Formula & Symmetry & Method & Remark & Formation enthalpy [eV atom⁻¹] \\
\hline
Cs₃Bi & #194 & GGA-PBEsol & - & -0.32 \\
Tl2AlGaSSe3 & P3m1 & DFT-LDA & doubtful: it includes the strain energy of another functional's geometry & -0.40 \\
TaPtS₄ & #10 & PET-OMat-S (machine-learned potential) & doubtful: it includes the strain energy of another functional's geometry & -0.57 \\
PbZnS2 & R-3m & GGA-PBEsol & - & -0.51 \\
Sr₂TiRuO₆ & #127 & GGA-PBE & - & -2.50 \\
La₃Ta₂N₃O₄ & #119 & GGA-PBEsol & - & -2.40 \\
ordered HfGe₀.₅Sn₀.₅ & #160 & r²SCAN & - & 0.04 \\
CdVO₂S & #123 & GGA-PBE & - & -1.38 \\
Nb₂CIn MAX phase & - & SevenNet-0 (machine-learned potential) & - & -0.46 \\
Mg2Co3Pt3C2 & P-4m2 & WC & doubtful: it includes the strain energy of another functional's geometry & -0.07 \\
Mg₂WB₆ & #191 & PET-OMat-S (machine-learned potential) & - & -0.18 \\
GeGaSb₃Te₇ & #156 & DFT-LDA & doubtful: it includes the strain energy of another functional's geometry & -0.10 \\
TiTa₂Si₆ & #21 & PET-OMat-S (machine-learned potential) & - & -0.49 \\
AgCuAu₂ & #123 & GGA-PBE & - & -0.06 \\
ordered Mg₀.₂Cd₀.₈O & #160 & r²SCAN & doubtful: it includes the strain energy of another functional's geometry & -1.48 \\
Tl₆GaSb & #187 & rev-vdW-DF2 & doubtful: it includes the strain energy of another functional's geometry & 0.04 \\